DFT results

1. orthorhombic ordered LiAuSe$_{0.5}$S$_{0.5}$ in Amm2, no. 38, 1/1 SL: rSCAN electron effective mass 0.45 m_0
2. BiSeI in P63mc: GLLB-SC electron effective mass 0.67 m_0
3. rhombohedral Cu$_{2}$ScAlO$_{4}$ in R-3m, no. 166, 1/1 SL: TASK electron effective mass 0.69 m_0
4. trigonal ordered AgAl$_{0.5}$Ga$_{0.5}$O$_{2}$ in P-3m1, no. 164, 3/3 SL: r2SCAN electron effective mass 0.60 m_0
5. triclinic ordered Ba$_{0.5}$Sr$_{0.5}$O$_{2}$ in P-1, no. 2, 2/2 SL: AM05 electron effective mass 0.83 m_0
6. Zn4S2SeTe in I-4: PBEsol electron effective mass 0.12 m_0
7. Sc2InAlN4 in Pm: LAK electron effective mass 0.28 m_0
8. tetragonal tin disulfide in I-42d, no. 122: r2SCAN electron effective mass 0.38 m_0
9. orthorhombic Rb$_{2}$AgAuC$_{4}$ in Pmmm, no. 47, 1/1 SL: HSE06 electron effective mass 0.46 m_0
10. orthorhombic ordered Ga$_{2}$Se$_{2}$Te$_{0.5}$S$_{0.5}$ in Imm2, no. 44, 1/1 SL: r2SCAN electron effective mass 0.44 m_0
11. orthorhombic ordered CsBa$_{0.5}$Sr$_{0.5}$Sb in Pmma, no. 51, 2/2 SL: HSE06 electron effective mass 0.25 m_0
12. tetragonal ordered ZnTe$_{0.25}$S$_{0.25}$Se$_{0.5}$ in I-4, no. 82, 1/1 SL: PBEsol electron effective mass 0.11 m_0
13. tetragonal KAu$_{2}$P in I-42d, no. 122: PBEsol electron effective mass 0.11 m_0
14. monoclinic RbScSeS in Pc, no. 7, 2/2 SL: r2SCAN (remark: doubtful) electron effective mass 0.84 m_0
15. trigonal K$_{2}$ScInO$_{4}$ in P-3m1, no. 164, 1/1 SL: LDA (VWN) electron effective mass 0.44 m_0
16. orthorhombic MgAlGaSe$_{4}$ in P222, no. 16, 3/3 SL: PBEsol electron effective mass 0.19 m_0